Calculated properties

Q: What does LAK on r2SCAN geometries give for an O atom (bonded to 1 In, 1 Ga and 1 Zn; 2.47 Å from the defect) at interstitial H (charge +1; as a hydroxyl; nearest metals Ga at 2.3 Å, Zn at 2.6 Å, In at 2.6 Å, Zn at 3.1 Å and Zn at 3.4 Å) in amorphous InGaZnO4 of low density (5.24 g/cm³) (remark: such values missed their lab check; a learned potential made the glass)?
A: The NQCC C_Q for ¹⁷O is 4.42 MHz.